Formula & Case & Theory & Remark & Isotropic ¹³⁷Ba hyperfine coupling a [MHz] & Anisotropic ¹³⁷Ba hyperfine parameter b (A∥ = a + 2b) [MHz] \\
\hline
baddeleyite-type hafnium dioxide & complex formed by a tantalum-on-hafnium substitution and a barium-on-hafnium substitution, charge -2, spin 1/2, about C1 symmetry, nucleus: Ba with 7 O at 2.36 to 2.59 Å, part of the defect, 3.35 Å from the atom with the most spin & DD-PBE0 on HSE06 geometries & the isotropic part lacks core polarization & -2.69 & 0.43 \\